| Crystal | Space group | Method | Separation of the Weyl points nearest the Fermi level by HSE06 [Å⁻¹] | Log10 of the conduction electrons per cm³ at 300 K by HSE06 |
|---|---|---|---|---|
| tetragonal Nb2Ge | I4/mcm | HSE06 with spin-orbit coupling | 0.00 | 21.13 |
| cubic cadmium(II) oxide (CdO) | Pm-3m | HSE06 with spin-orbit coupling | 0.00 | 19.5 |